Calculated properties

When Lu₂Ti₂O₇ [C2/m] (+3% [001] uniaxial strain) is calculated with PET-OMat-S (machine-learned potential), the energy relative to the unstrained cell is 5.092 meV/atom and the uniaxial stress, positive in tension is 3.845 GPa.